Formula & Space group & Functional & Remark & Energy of mixing from BaCa2P2 and SrCa2P2 in the P-3m1 structure [meV/atom] \\
\hline
BaSrCa4P4 & C2/m & PBEsol+D3(BJ) & doubtful: it includes the strain energy of another functional's geometry & 6.217 \\